ordered Ta₀.₇₅Nb₀.₂₅C [Cmmm], Sn on the Ta site (SnTa) (site 2 of 2), substituted fraction x = 1/12 by PET-OMAD-S (machine-learned potential) → substitutional energy 5.27 eV
filled skutterudite LaRu₄P₁₂, Ir on the Ru site (IrRu), substituted fraction x = 1/8 by SevenNet-0 (machine-learned potential) → substitutional energy -0.23 eV
InGa₂N₃ [P3m1], Ge on the In site (GeIn) (site 2 of 2), substituted fraction x = 1/6 by DFT-PBEsol → substitutional energy -0.58 eV
2H-MoS2 [P63/mmc], Ta substituting for Mo, 1 in 8 by PBE+D3(BJ) → substitutional energy -0.48 eV
C54 TiSi₂, W on the Ti site (WTi), substituted fraction x = 1/12 by WC (remark: doubtful: it includes the strain energy of another functional's geometry) → substitutional energy 0.60 eV
ordered Sc₀.₆In₀.₄N [Immm], Ti on the Sc site (TiSc) (site 1 of 2), substituted fraction x = 1/9 by DFT-PBEsol (remark: doubtful: it includes the strain energy of another functional's geometry) → substitutional energy 1.24 eV
ordered Sn₀.₇₅Ge₀.₂₅O₂ [Immm], Ta on the Sn site (TaSn) (site 2 of 2), substituted fraction x = 1/6 by DFT-PBEsol (remark: doubtful: it includes the strain energy of another functional's geometry) → substitutional energy -3.09 eV
SrMgSe₂ [R3̄m], Rb on the Sr site (RbSr), in-plane biaxial strain of -1.5%, (0001) orientation (pseudocubic {111}), 1-in-7 substitution by DFT-PBEsol → substitutional energy 3.27 eV
Li₃TlTe₃ [Pm3̄m], Mg on the Tl site (MgTl), substituted fraction x = 1/8 by MACE-MPA-0 (machine-learned potential) → substitutional energy -1.16 eV
In₂GaAlAs₂P₂ [P1], Pb on the In site (PbIn) (site 1 of 4), substituted fraction x = 1/8 by PBE+D3(BJ) (remark: doubtful: it includes the strain energy of another functional's geometry) → substitutional energy 1.44 eV
ordered Sc₀.₇₅Al₀.₂₅N [Pmmm], S on the N site (SN) (site 2 of 3), in-plane biaxial strain of +0.75%, (100) orientation (pseudocubic {110}), 1-in-16 substitution by SevenNet-0 (machine-learned potential) → substitutional energy 1.38 eV
Ga₃YN₄ [P4̄3m], Co on the Y site (CoY), substituted fraction x = 1/4 by PET-OMat-S (machine-learned potential) → substitutional energy 3.72 eV